Computed values

compound, symmetry, system, method, N(E) within ~0.2 eV of EF [states/eV per atom], spin polarization around the Fermi energy [%], largest atomic spin magnetic moment [Bohr magnetons]
Co5NiTi4, P4/mmm, (110)-plane biaxial strain: +1%, PBE, 1.045, 31.01, 0.983